Q: What does r²SCAN+U give for KCuFe2O4 [P-3m1]?
A: The magnetic moment is 0.00 μB/atom.

Task: estimate the r²SCAN result for CrPdS2 [R-3m, No. 166].
Answer: magnetic moment 0.00 μB/atom

Task: estimate the GGA-PBE result for MnNiAs [F-43m].
Answer: magnetic moment 1.33 μB/atom

Q: What does GGA-PBE give for CeCo2Si2 [I4/mmm, No. 139]?
A: The magnetic moment is 0.00 μB/atom.

Q: What does r²SCAN+U give for FeLa3LiO8Sr [Amm2, No. 38]?
A: The magnetic moment is 0.00 μB/atom.

Task: estimate the r²SCAN result for CaLaMn2O6 [P21/m, No. 11].
Answer: magnetic moment 0.70 μB/atom

Task: estimate the r²SCAN+rVV10 result for CuMo2Cl7 [P21/m].
Answer: magnetic moment 0.00 μB/atom

Q: What does r²SCAN+U give for F6Mn2Na [Fdd2, No. 43]?
A: The magnetic moment is 1.00 μB/atom.